DFT results

Calculations on In5TlBi6 [P-4m2] with DFT (LDA) yield a bulk modulus K of 43 GPa.

With DFT (PBEsol), we obtain for an atomically thin sheet of CdCl2 (ε_biax = -0.8% in plane) a mean NN distance of 2.625 Å, a z_max − z_min of the atomic positions of 2.909 Å, a min. Cl–1NN distance of 2.625 Å and a longest Cl–X distance (X = first-shell neighbor) of 2.625 Å.